Simulation summary

Compound, Symmetry, Functional, Remark, Compression modulus [GPa], measured
tetragonal Al₅Ag₃, P4/mmm, PET-OMAD-S (machine-learned potential), -, 93, -
ferrite (Fe), -, DFT-LDA, -, 251, bulk modulus = 170 GPa (isothermal)
trigonal Be₂MgAs₂, P3̄m1, vdW-DF-cx, doubtful, 120, -
orthorhombic PbCsClI₂, Pmmm, PET-OMAD-S (machine-learned potential), -, 17, -
YCu2Lu, Fm-3m, SevenNet-l3i5 (machine-learned potential), -, 73, -
Ni4SiPd3, Pm, PET-OMat-S (machine-learned potential), -, 178, -
rhombohedral Ru₄Ge₃Si, R3, PET-MAD-S 1.6+D3(BJ) (machine-learned potential), -, 158, -
trigonal Cd₃SSe₂, P3̄m1, DFT (PBEsol), -, 75, -